Simulation summary

monoclinic SrIn$_{2}$As$_{2}$ (strontium indium arsenide) (space group P2/m, no. 10); r2SCAN+rVV10; nearest-neighbour In–As distance: 2.68 angstrom; nearest-neighbour Sr–As distance: 3.09 angstrom
La2GeTaN5 (space group Cmc21); r2SCAN meta-GGA; nearest-neighbour Ge–N distance: 1.83 angstrom; nearest-neighbour Ta–N distance: 1.88 angstrom; nearest-neighbour La–N distance: 2.47 angstrom
rhombohedral Sr-Pd-Ga compound SrPd$_{6}$Ga$_{12}$ (space group R$\bar{3}$m, no. 166); r2SCAN meta-GGA; nearest-neighbour spacing d(Ga–Ga): 2.49 angstrom; nearest-neighbour Pd–Ga distance: 2.50 angstrom; nearest-neighbour Sr–Ga distance: 3.28 angstrom
hexagonal La-Pd-Zn compound LaPd$_{3}$Zn$_{2}$ (space group P6/mmm, no. 191); r2SCAN meta-GGA; nearest-neighbour Pd–Zn distance: 2.57 angstrom; nearest-neighbour La–Zn distance: 3.22 angstrom
hexagonal Ca$_{2}$Mg$_{6}$Ge$_{3}$ (calcium magnesium germanide) (space group P$\bar{6}$2m, no. 189); r2SCAN meta-GGA; nearest-neighbour Mg–Ge distance: 2.63 angstrom; nearest-neighbour Ca–Mg distance: 3.37 angstrom
orthorhombic Ba$_{7}$Al$_{4}$Sb$_{9}$ (barium aluminum antimonide) (space group Pmmn, no. 59); r2SCAN+rVV10; nearest-neighbour Al–Sb distance: 2.62 angstrom; nearest-neighbour Ba–Sb distance: 3.31 angstrom
tetragonal AgAu$_{5}$Sb (silver gold antimonide) (space group P4/mmm, no. 123); r2SCAN meta-GGA; nearest-neighbour Au–Sb distance: 2.86 angstrom; nearest-neighbour Ag–Au distance: 2.90 angstrom
La2MnRh4Ge3 (space group P-4m2); r2SCAN meta-GGA; nearest-neighbour Rh–Ge distance: 2.49 angstrom; nearest-neighbour Mn–Rh distance: 2.52 angstrom; nearest-neighbour La–Rh distance: 3.23 angstrom
ZrRhZn2 (space group Pmmn); r2SCAN meta-GGA; nearest-neighbour Rh–Zn distance: 2.63 angstrom; nearest-neighbour Zr–Rh distance: 2.72 angstrom
orthorhombic Sr$_{3}$Au$_{4}$Sb$_{4}$ (strontium gold antimonide) (space group Immm, no. 71); r2SCAN+rVV10; nearest-neighbour Au–Sb distance: 2.65 angstrom; nearest-neighbour spacing d(Au–Au): 2.68 angstrom; nearest-neighbour Sr–Au distance: 3.49 angstrom
RbGaThBr6 (space group P-31c); r2SCAN+rVV10; nearest-neighbour Th–Br distance: 2.84 angstrom; nearest-neighbour Ga–Br distance: 3.07 angstrom; nearest-neighbour Rb–Br distance: 3.38 angstrom
monoclinic Hf-Pd-Au compound HfPdAu$_{6}$ (space group C2/m, no. 12); r2SCAN meta-GGA; nearest-neighbour spacing d(Au–Au): 2.86 angstrom; nearest-neighbour Pd–Au distance: 2.87 angstrom; nearest-neighbour Hf–Au distance: 2.88 angstrom
tetragonal Pd-Ga-Al compound Pd$_{12}$Ga$_{3}$Al (space group P4/mmm, no. 123); r2SCAN meta-GGA; nearest-neighbour Pd–Al distance: 2.73 angstrom; nearest-neighbour spacing d(Pd–Pd): 2.73 angstrom; nearest-neighbour Pd–Ga distance: 2.74 angstrom
BaSrZn2SnSi (space group P3m1); r2SCAN meta-GGA; nearest-neighbour Zn–Si distance: 2.59 angstrom; nearest-neighbour Zn–Sn distance: 2.59 angstrom; nearest-neighbour Sr–Zn distance: 3.37 angstrom; nearest-neighbour Ba–Si distance: 3.51 angstrom
NbNi9Sn2 (space group P4/mmm); r2SCAN meta-GGA; nearest-neighbour Nb–Ni distance: 2.54 angstrom; nearest-neighbour spacing d(Ni–Ni): 2.54 angstrom; nearest-neighbour Ni–Sn distance: 2.60 angstrom
hexagonal Pr-Mg-Ga compound PrMgGa (space group P$\bar{6}$2m, no. 189); r2SCAN meta-GGA; nearest-neighbour Mg–Ga distance: 2.91 angstrom; nearest-neighbour Pr–Ga distance: 3.17 angstrom
cubic Y-Ni-Pd compound YNi$_{4}$Pd (space group F$\bar{4}$3m, no. 216); r2SCAN meta-GGA; nearest-neighbour spacing d(Ni–Ni): 2.41 angstrom; nearest-neighbour Ni–Pd distance: 2.85 angstrom; nearest-neighbour Y–Ni distance: 2.85 angstrom
cubic KSrBiHfO$_{6}$ (space group F$\bar{4}$3m, no. 216); r2SCAN meta-GGA; nearest-neighbour Hf–O distance: 2.06 angstrom; nearest-neighbour Bi–O distance: 2.08 angstrom; nearest-neighbour K–O distance: 2.92 angstrom; nearest-neighbour Sr–O distance: 2.92 angstrom
monoclinic C$_{4}$H$_{4}$BrKN$_{2}$O$_{3}$ (space group P2$_{1}$/c, no. 14); r2SCAN+rVV10; nearest-neighbour N–H distance: 1.03 angstrom; nearest-neighbour C–H distance: 1.09 angstrom; nearest-neighbour C–O distance: 1.22 angstrom; nearest-neighbour H–Br distance: 2.24 angstrom; nearest-neighbour K–O distance: 2.69 angstrom
orthorhombic Ca-Mg-Pt-In compound CaMgPtIn (space group Cmc2$_{1}$, no. 36); r2SCAN meta-GGA; nearest-neighbour Mg–Pt distance: 2.73 angstrom; nearest-neighbour Pt–In distance: 2.80 angstrom; nearest-neighbour Ca–Pt distance: 2.96 angstrom
cubic Zr-Co-Sn compound ZrCoSn (space group F$\bar{4}$3m, no. 216); r2SCAN meta-GGA; nearest-neighbour Co–Sn distance: 2.67 angstrom; nearest-neighbour Zr–Co distance: 2.67 angstrom
monoclinic CsKAuSb (cesium potassium gold antimonide) (space group P2$_{1}$/m, no. 11); r2SCAN+rVV10; nearest-neighbour Au–Sb distance: 2.65 angstrom; nearest-neighbour K–Au distance: 3.60 angstrom; nearest-neighbour Cs–Au distance: 3.65 angstrom
orthorhombic Sc-Mn-Ru compound Sc$_{6}$MnRu$_{5}$ (space group Immm, no. 71); r2SCAN meta-GGA; nearest-neighbour Sc–Ru distance: 2.74 angstrom; nearest-neighbour Sc–Mn distance: 2.84 angstrom
hexagonal Cu$_{6}$ZnGe (copper zinc germanide) (space group P$\bar{6}$m2, no. 187); r2SCAN meta-GGA; nearest-neighbour spacing d(Cu–Cu): 2.55 angstrom; nearest-neighbour Cu–Ge distance: 2.58 angstrom; nearest-neighbour Cu–Zn distance: 2.58 angstrom
monoclinic Na$_{2}$MoReO$_{6}$ (sodium molybdenum rhenium oxide) (space group P2$_{1}$/c, no. 14); r2SCAN+U; nearest-neighbour Re–O distance: 1.88 angstrom; nearest-neighbour Mo–O distance: 2.03 angstrom; nearest-neighbour Na–O distance: 2.40 angstrom
NaSn2(PO4)3 (space group R-3); r2SCAN meta-GGA; nearest-neighbour P–O distance: 1.52 angstrom; nearest-neighbour Sn–O distance: 2.01 angstrom; nearest-neighbour Na–O distance: 2.48 angstrom
TiMoIr6 (space group P4/mmm); r2SCAN meta-GGA; nearest-neighbour spacing d(Ir–Ir): 2.70 angstrom; nearest-neighbour Mo–Ir distance: 2.72 angstrom; nearest-neighbour Ti–Ir distance: 2.73 angstrom
Pu2Cl5 (space group C2/c); r2SCAN+U; nearest-neighbour Pu–Cl distance: 2.82 angstrom
Na2PuCl5 (space group Cmcm); r2SCAN+rVV10; nearest-neighbour Pu–Cl distance: 2.64 angstrom; nearest-neighbour Na–Cl distance: 2.72 angstrom
CsCuZnTe2 (space group Cmme); r2SCAN+rVV10; nearest-neighbour Cu–Te distance: 2.43 angstrom; nearest-neighbour Zn–Te distance: 2.68 angstrom; nearest-neighbour Cs–Te distance: 3.90 angstrom
tetragonal Y$_{2}$Ti$_{2}$Si$_{2}$C (space group I4/mmm, no. 139); r2SCAN meta-GGA; nearest-neighbour Ti–C distance: 2.07 angstrom; nearest-neighbour Y–C distance: 2.50 angstrom; nearest-neighbour Ti–Si distance: 2.78 angstrom
orthorhombic Eu$_{2}$GeB$_{2}$O$_{8}$ (space group Pbcn, no. 60); r2SCAN meta-GGA; nearest-neighbour B–O distance: 1.44 angstrom; nearest-neighbour Ge–O distance: 1.73 angstrom; nearest-neighbour Eu–O distance: 2.31 angstrom